Computed values

## TiTa2Si in Cmcm
r²SCAN results
formation energy: -0.42 eV atom⁻¹

## SrPt5Sb2 in Immm
r²SCAN results
calculated fundamental gap including spin–orbit effects: 0.00 eV